## Na6IrO6 [R-3]
r²SCAN results
magnitude of the Ir spin magnetic moment with spin-orbit coupling: 1.15 μ_B
magnitude of the O spin magnetic moment with spin-orbit coupling: 0.16 μ_B

## Ag [P6/mmm]
r²SCAN results
mass density: 10.1 g/cm^3
measured: Ag (Fm-3m): density 10490 kg/m³ (>99% pure)

## MoRhCu [Imm2]
r²SCAN results
average atomic basin volume of molybdenum from Bader analysis: 13.6 Å³
average atomic basin volume of rhodium from Bader analysis: 15.6 Å³
average atomic basin volume of copper from Bader analysis: 11.5 Å³

## TiNi6Cu [P4/mmm]
r²SCAN results
reflectivity (450 nm): 65 %
reflectivity (550 nm): 67 %
reflectivity (633 nm): 68 %
reflectivity (650 nm): 68 %

## SrI2·2H2O [C2/c]
r²SCAN results
energy above the hull (EAH): 3 meV per atom
cohesive energy per atom: 3.53 eV per atom
mass density: 4.01 g/cm^3
formation energy E_f calculated with spin–orbit coupling (SOC): -1.373 eV per atom
measured: SrI2(H2O)2 (phase not stated): formation enthalpy -282.8 kcal/mol (single crystal, 298 K)

## LaY2SnN [P4/mmm]
r²SCAN results
bulk modulus: 86 GPa

## C10H8N6O4Tl2 [P2_1/c]
r²SCAN+rVV10 results
effective hole mass parallel to b: 6.5 mₑ
mh* at 3° from [10−1]: 20 mₑ

## CsLi6IrO6 [R-3m]
r²SCAN results
average atomic basin volume of cesium from Bader analysis: 26.5 Å³
average atomic basin volume of lithium from Bader analysis: 2.9 Å³
average atomic basin volume of iridium from Bader analysis: 11.8 Å³
average atomic basin volume of oxygen from Bader analysis: 14.8 Å³